PBEsol gives the (21-33) TB in AlB2-type TiB2 (remark: not checked against measurements) an excess energy of the grain boundary per unit area of 3.745 J m-2. harmonic transition-state theory on rev-vdW-DF2 gives the reaction TaCp(CO)4* + H* → Ta(CO)4* + CpH* on Si-terminated TaSi2(10-12) (remark: this method missed its lab check on barriers; the surface itself rearranges; a lower path, on which other bonds change too, may exist; DFT didn't follow the whole path) a 200 °C forward rate constant per site at unit coverages, log10(k/s⁻¹) of -3.2, a 300 °C forward rate constant per site at unit coverages, log10(k/s⁻¹) of -0.3, a 400 °C forward rate constant per site at unit coverages, log10(k/s⁻¹) of 1.8 and a log₁₀(k_−1/s⁻¹), reverse step, per site with θ = 1 for each reacting adsorbate, T = 300 °C of -6.3. PBEsol + transition-state theory with r2SCAN vibrations predicts that Si on Rh's site paired with one Rh vacancy in RhSi (P213) (remark: the same calculation in r2SCAN missed its lab check on diffusion in compounds; a lower path may exist) has a log10 of the defect diffusion coefficient in cm²/s at 300 °C of -25.6. r2SCAN+rVV10 gives a single Mo adatom on a single pseudomorphic layer of W on Ru(0001) (remark: not checked against measurements; the added element's arrangement is assumed) a ΔE_hop, easy direction of 0.256 eV. r2SCAN+rVV10 gives aniline adsorbed on hydrogen-terminated silicon (110) surface with one H atom on each topmost Si (1.25 nm² surface unit cell) a change in the cell's dipole moment on adsorption (positive if its positive end points outward) of -0.10 e Å, a zero-point correction to the adsorption energy, ΔE_ZPE of 0.02 eV and a molar entropy of adsorption (harmonic) at 250 °C and 1 bar of -160 J/(mol K). rev-vdW-DF2 predicts that the band of the symmetric C-H stretch of CH3 bonded to O (one mode per cell) at the reacting site after the step O-H* + Hf(MeCp)2Me(OMe) → O-Hf(MeCp)2(OMe)* + CH4 on hydroxylated alpha-Al2O3 (0001) carrying 15.3 × 10¹⁴ bridging OH/cm² (1.4 nm² supercell) (remark: not checked against measurements; the product may have lower forms) has an I_IR per cell (E ⊥ surface) of 0.1 km/mol. PBEsol on rescaled r2SCAN geometries gives a freestanding (100) thin film (t = 1.1 nm) of Mo (Im-3m) (slab of 7 atomic layers, ordered Cl adlayer (10.1 atoms/nm²) on the top surface, 300 K, transport along [001]) (remark: not checked against measurements; the adsorbed atoms are so close that they probably repel and overlap) a width-normalized ballistic conductance of 12.8 G₀/nm, a specific ballistic conductance G_b/A of 0.908 ×10¹⁵ S/m², a specific ballistic conductance (G/A) divided by its bulk value of 0.692 and a σ/σ_bulk (same constant τ) of 0.395. CCSD(T)//ωB97X-D3(BJ) predicts that the gas-phase dissociative ionization e⁻ + P(OEt) → P + OEt⁺ (rearranged) + 2 e⁻ (remark: not checked against measurements) has a thermodynamic threshold energy at 0 K of 9.52 eV. optB88-vdW//rev-vdW-DF2 gives CHCHCHCHCH on W(110) (remark: the same calculation in rev-vdW-DF2 missed its lab check) a formation energy referenced to gas-phase CH4 and H2 of 3.04 eV. PBE0-D3(BJ) on r2SCAN+rVV10 geometries gives the reaction Si-O + HF → Si-F + H-O of one molecule with one Si-O bond in amorphous SiO2 of ordinary density, built by bond switching (at one 1.62 Å bond picked as typical, with the attacked Si bonded to 4 O, and the leaving O to 2 Si at an angle of 157° to the bond) (remark: the glass is a bond-switching model) a calculated Γ-point band gap of the cell before the molecule is introduced of 8.31 eV, a calculated zone-center band gap of the supercell with the intact molecule next to the reaction site of 8.26 eV, a calculated zone-centre energy gap of the cell at the reaction's saddle point of 8.12 eV and a calculated product-state energy gap of the cell at the Gamma point of 8.24 eV. r2SCAN ΔSCF predicts that an O atom (of a hydroxyl; neighbours Zn at 2.11 Å (which has 3 O), In at 2.16 Å (5 O), Ga at 2.28 Å (5 O); H at 0.965 Å; 0.97 Å from the defect) at interstitial H (charge -1; as a hydroxyl; nearest metals Zn at 2.6 Å, In at 2.7 Å, Ga at 2.7 Å, Zn at 2.8 Å and Ga at 2.9 Å) in amorphous InGaZnO4 of low density (4.75 g/cm³) (remark: a learned potential made the glass; metals trap two of the electrons, and in HSE06 such forms are almost never as stable as charge +1; includes a lasting rearrangement of the glass; without the cell's charged background, about 0.2 eV higher per unit of positive charge) has an O 1s binding energy relative to the average for oxygen in the defect-free film of 1.27 eV. r2SCAN+rVV10 gives wurtzite Al0.67Sc0.33N with Zn on 4.17% of the cation sites and O on 4.17% of the anion sites (single-domain, fully relaxed Al30Sc16Zn2N46O2 supercell, one special quasi-random structure) (remark: this method missed its lab check) a d33 of 28.8 pm/V, a d31 of -9.9 pm/V, a d15 of -2.3 pm/V and a substrate-clamped piezoelectric response d33,f along c of 15.12 pm/V.